Computed values

Formula  Space group  System  Method  Computed electronic band gap [eV]
Hg6MgTe7  #160  +1.6% uniaxial strain along [0001]  HISS  0.45
L12 AgPt3  -  +2% uniaxial strain along [110], other dimensions held  MN12-L  0.00
Ir3RuSr8  #221  +2% uniaxial strain along [111]  DFT (LDA)  0.00
HfSe2I2  #12  -  HSE06+D3(BJ)  1.89
NiRhSr  #74  on the lattice of CaRhNi  HISS  0.00
FeCr2S4  C2/m  at 12 GPa  HSE03  0.00
WTi5C6  P-6m2  on the lattice of WMo5C6  hybrid DFT (HSE06)  0.00
IrF3  #167  -  DFT (LDA)  1.25
IrSF  R3m  -  HSE06+D3  2.55
Zn3PbSe4  #215  -  HISS+SOC  1.05
ZrHfN2O  #107  +1% uniaxial strain along [110]  BEEF-vdW  1.77
NiBa2Ge  #160  on the lattice of Ba2PdGe  HSE12  0.00
ordered In0.25Ga0.75P0.5Sb0.5  #5  -  DFT (LDA)  0.49
WN2  Fd-3m  +2.4% biaxial strain in the (001) plane  hybrid DFT (HSE06)  1.21
BaMgSe2  P63/mmc  -  DFT (PBEsol)  1.67
SrHOI  P63mc  at 1.5 GPa  B3LYP+SOC  4.79